DFT results

We ran r2SCAN on the 11 O atoms (those within 4 Å of the defect) at interstitial H (charge -1; as H on metal; nearest metals Ga at 1.6 Å, Zn at 1.8 Å, Ga at 2.9 Å, In at 3.0 Å and Ga at 3.2 Å) in glassy InGaZnO4 (remark: not checked against measurements; a learned potential made the glass; usually not the lowest form at this charge; without the cell's charged background, about 0.2 eV higher per unit of positive charge) and found that its mean initial-state chemical shift in O 1s binding energy with respect to the same sites in the defect-free host is -0.20 eV.